Calculated properties

| crystal | system | method | remark | result |
|---|---|---|---|---|
| a-HfO2 with an OH site density of 6.7 sites/nm² | reaction HfCl4 → HfCl3* + Cl* at a full inhibitor layer of pinacolborane (bound by HBpin + H* → BC6H12O2* + H2; 3.3 per nm²), less one molecule per cell,, lateral cell area 1.19 nm², under 10 Pa of gas | transition-state theory on r²SCAN+rVV10 | not checked against measurements; from a constrained structure, not a true saddle; one patch of a glass that a learned potential made; the top may be a constrained point on the way into the layer; with estimated vibrations | log10 of the prefactor of the reaction from the adsorbed state in s⁻¹ (250 °C) 12.5; log10 of the rate constant of the reaction from the adsorbed state in s⁻¹ (250 °C) 12.8 |
| clean (100) surface of TiN | MoCl5 adsorbed on a full inhibitor layer of iodoethane (bound by EtI → C2H5* + I*; 1.7 per nm²), in-plane cell area 1.78 nm² | transition-state theory on optB88-vdW//r²SCAN+rVV10 | not checked against measurements; its electronic state is in doubt; the inhibitors move aside, over an unknown barrier; with estimated vibrations | Arrhenius activation energy of molecular desorption (400 °C) 4.89 eV; log10 of the rate constant of molecular desorption in s⁻¹ (250 °C) -27.9; log10 of the rate constant of molecular desorption in s⁻¹ (400 °C) -17.3; log10 of the rate constant of molecular desorption in s⁻¹ (550 °C) -10.7 |
| a-SiO2 with an OH site density of 4.1 sites/nm² | reaction O-[C3H9Si]* + Ni(dmap)2 → O-Ni(dmap)* + [C3H9Si]dmap (Ni(dmap)2 = bis(1-dimethylamino-2-propoxo)nickel) at a full inhibitor layer of (dimethylamino)trimethylsilane (bound by SiMe3(NMe2) + H* → SiC3H9* + C2H7N; 2.8 per nm²), in-plane cell area 1.45 nm² | optB88-vdW//r²SCAN+rVV10 | not checked against measurements; a higher saddle may lie on the way; one patch of a glass that a learned potential made; the slab has a lower form | transition-state energy (relative to the separated reactants) 1.84 eV |